Computed values

formula	space group	case	theory	remark	result	experiment
ZnSnSbAs	#9	Pr on the Zn site	r²SCAN+rVV10 with HSE06 band edges	4f levels left out	(+/0) CTL above the VBM 0.51 eV; (+/0) CTL below the CBM 0.00 eV	-
YGaS3	#40	S antisite on the Ga site	r²SCAN+rVV10 with HSE06 band edges	further charges may be stable	300 K emission peak width (FWHM) for capture of a CBM electron by the 0 charge state 0.45 eV	-
NaZnPO4	#14	small hole polaron	r2SCAN	-	energy gain of the trapped state over the delocalized state 0.78 eV; Et − Ev 2.11 eV; strain energy of the distorted lattice 1.33 eV	-
Cs3BiO3(110) surface	#198	O-terminated, with CsO2 beneath, from the bulk band edges	r²SCAN+rVV10	-	ionization potential 4.19 eV	-
BaAsSe3	P21/c	F on Se's site, site 4e at 0.13 0.19 0.95, in the growth that favours it most	r²SCAN+rVV10 with HSE06 band edges	further charges may be stable	defect formation energy with EF halfway between the VBM and CBM 1.23 eV	-
Ca3Si8P14	#14	Si monovacancy, Wyckoff position 4e (0.08, 0.19, 0.46), at the chemical potential limit most favorable to the defect	r²SCAN with HSE06 band edges	further charges may be stable	defect formation energy with EF halfway between the VBM and CBM 0.89 eV	-
Y7In3N2(001) surface	#65	Y2In3-terminated, with Y5N2 beneath and, on the other side, Y5N2-terminated, with Y2In3 beneath	r2SCAN	-	surface energy averaged over both terminations 1.21 J m-2; mean direction-averaged surface stress (tensile positive) 1.6 N/m	-
ZnS	P3m1	Zn vacancy, site 1b at 1/3 2/3 0.13	r²SCAN with HSE06 band edges	-	ZPL position for electron capture by a center of charge -1 2.07 eV; Franck–Condon relaxation energy on electron trapping by the -1 charge state 0.40 eV; average phonon energy for electron capture in charge state -1 29 meV; S (Huang–Rhys, lower bound) for e⁻ capture at q = -1 13.6; classical barrier for nonradiative electron capture in the -1 charge state 1.76 eV; emission peak energy for radiative electron capture in charge state -1 1.67 eV	-
Tl5Se2I(001) surface	#140	terminated by a half-occupied layer of I, with 2 Tl beneath, from the bulk band edges	r²SCAN+rVV10	-	electron affinity (EA) 3.68 eV	-
K2LiInAs2	#64	Mg on the In site, optimal growth conditions for forming the defect	r²SCAN+rVV10 with HSE06 band edges	-	E_f(q = 0, EF = E_VBM) 0.53 eV; E_f(q = -1, EF = E_VBM) 0.60 eV	-
Ca5Ga6O14(100) surface	#36	CaGa2O4-terminated, with 2 O beneath, from the bulk band edges	HSE06	-	ionization potential 7.77 eV	-
3R-NbS2	-	-	r²SCAN+rVV10	-	enthalpy of formation -1.22 eV per atom	NbS2 (phase not stated): formation enthalpy -356 kJ/mol (298.15 K)
Sr3Al2Sn2	Immm	(011) surface, ending in Sr over Sn	r2SCAN	-	electron work function 2.62 eV	-
Li2CaGeO4	#121	O monovacancy, optimal growth conditions for forming the defect	r²SCAN with HSE06 band edges	further charges may be stable	defect formation energy with EF halfway between the VBM and CBM 1.05 eV	-
yavapaiite-type BaSn(PO4)2	-	Ba–Sn exchange defect, charge: 0	r2SCAN	-	energy required to interchange two atoms on nearby lattice sites 7.15 eV	-
layered perovskite La2Ti2O7	#4	H interstitial defect, optimal growth conditions for forming the defect	r²SCAN with HSE06 band edges	further charges may be stable	E_f(q = +1, EF = E_VBM) -2.22 eV; E_f(q = -1, EF = E_VBM) 5.78 eV	-
Mg2InPN4	#31	Zn on the In site	r²SCAN with HSE06 band edges	further charges may be stable	number of unpaired electrons per defect of charge 0 1; number of unpaired electrons per defect of charge -1 0.00	-
InGeTe	#166	-	r²SCAN+rVV10	-	electron affinity of the monolayer 4.93 eV; out-of-plane distance between a layer's outermost nuclei 8.89 angstrom; relaxation strain of the exfoliated layer 0.0 %; bulk interlayer spacing 12.30 angstrom; shortest interatomic distance between layers 4.17 angstrom	-
InGaZnO4	P2/m	Hf on In's site next to a vacancy of Ga, an ordered alloy	HSE06	Hf_In–v_Ga can rearrange into a lower defect	metastable (0/−) CTL above the VBM 1.09 eV; metastable (0/−) CTL below the CBM 1.89 eV	-
B2AsP	P-4m2	C on As's site, in the growth that favours it most	r²SCAN with HSE06 band edges	-	defect formation energy with EF halfway between the VBM and CBM 1.37 eV	-
Zn0.25Ni0.75O	#225	random mixed crystal	r²SCAN+U	-	mean atomic volume 9.3 A^3/atom	-
CuMg2AlSe4	#121	Be on the Al site	HSE06	-	(0/−) CTL above the VBM 0.45 eV; (0/−) CTL below the CBM 2.27 eV	-
Hf4TiN4	#87	neutral Ti monovacancy, Ti-rich growth conditions	r2SCAN	-	energy of formation with atoms fixed at their unrelaxed positions 2.77 eV; total moment difference (final − initial) -0.5 Bohr magnetons	-
ordered Mg0.5Zn0.5Se	#122	Zn antisite on the Se site	r²SCAN+rVV10 with HSE06 band edges	further charges may be stable	zero-phonon line energy E_ZPL for capture of a hole by the defect with charge +1 1.55 eV; reorganisation energy λ for hole capture by a centre of charge +1 0.81 eV; luminescence band maximum for radiative capture of a hole by the defect with charge +1 0.74 eV; emission FWHM at 300 K for hole capture in charge state +1 0.49 eV	-